Task: estimate the HSE06 on r²SCAN geometries result for an O atom (bonded to 2 Ga and 1 Zn; 3.54 Å from the defect) at interstitial H (charge -1; as a hydroxyl; nearest metals Ga at 2.5 Å, Ga at 2.5 Å, Zn at 2.6 Å, Zn at 3.0 Å and In at 3.3 Å) in a-InGaZnO₄ (remark: such values missed their lab check; a learned potential made the glass; it may ionize in a larger cell; metals trap two of the electrons, and in HSE06 such forms are almost never as stable as charge +1; includes a lasting rearrangement of the glass).
Answer: C_Q(¹⁷O) 5.80 MHz